Calculated properties

With r2SCAN, we obtain for La₃ONS₂ (C2/m) a hole mass along the b-axis of 2.9 mₑ, a valence-band hole effective mass at an angle of 12° to c of 3.9 mₑ and an effective hole mass along a direction tilted 12° from the normal to the b–c plane of 7.7 mₑ.